Calculated properties

At the RPBE level, substitutional Bi solute at the (221)[1-10] Σ9 symmetric tilt grain boundary of fcc Cu (one Bi atom per 0.39 nm² of boundary, pulled along its normal at 0 K with the lateral lattice held, 80-site bicrystal 5.1 Å across at its narrowest with boundaries 12 Å apart) (remark: not checked against measurements; a rearranged structure's, as it gave way in part first, so it may depend much on the loading steps; usually a few % past an instability) shows a σ_ideal (peak normal tensile stress) of 8.3 GPa.